Simulation summary

bare h-La2O3(0001) slab, ligand transfer O* + Hacac → O-H* + acac*, which hands acac to a top La atom (originally bonded to 6 O), surface area of 1.20 nm² per cell; r2SCAN+rVV10; product-state length of the new O-La bond 2.50 angstrom; product-state length of the new H-O bond 0.97 angstrom